First-principles data

TiAuAl, (11-20)-oriented film, ≈9 Å thick, Al → Cd substitution at the outermost Al sites
functional: DFT-PBEsol
mean density of states in a window of roughly ±0.2 eV centred on E_F: 1.088 states/eV per atom

CaTiP2O8 [C2/m, monoclinic], point defect Ge(P), 1 out of 6
functional: DFT-r2SCAN
total magnetic moment per cell: 1 μ_B
maximum site-projected spin moment: 0.663 μ_B

wolframite-type InVO4 [P2/c], Te substituting for In, 1 in 4
functional: r2SCAN+rVV10
substitutional energy: 2.68 eV

YGaAl6N8 [P-42m, tetragonal]
functional: GW (G0W0 from r2SCAN)
calculated maximum bandgap in the neighbourhood of the Fermi energy: 3.846 eV
calculated energy gap between occupied and unoccupied states: 3.846 eV

HfTi5Ga6(001) slab [Immm, orthorhombic], t_film = 17.9 Å
functional: DFT-r2SCAN
γ_surf: 1.60 J/m²

NaLiSiH6 [P312, trigonal], point defect Li(Si)⁰, cell size N_atoms = 72
functional: DFT-HSE06
remark: doubtful
total magnetic moment per cell: 0.000 μ_B
maximum site-projected spin moment: 0.000 μ_B

BaSbAs [P3m1], Si substituting for As, 1 in 9
functional: optB88-vdW
mean density of states in a window of roughly ±0.4 eV centred on E_F: 0.364 states/eV per atom

TiVInC(11-20) slab [P63mc, hexagonal], t_film = 4.6 Å
functional: DFT-PBEsol
mean density of states in a window of roughly ±0.2 eV centred on E_F: 0.610 states/eV per atom